Simulation summary

| compound | system | method | remark | E_B, positive when bound, relative to interstitial H 3.6 Å deep in amorphous SiO2, E_F = E_VBM of amorphous Al2O3 [eV] |
|---|---|---|---|---|
| H-decorated O vacancy near the interface of amorphous Al2O3 on amorphous SiO2 | a-Al2O3 side of interface 1, d = 0.6 Å | HSE06 | one site in one model; a lower structure may be missing; the passivant doesn't stay bonded at the defect; includes a wider rearrangement of the stack; an unsure charge correction; its depth differs with its charge; not checked against measurements | 0.06 |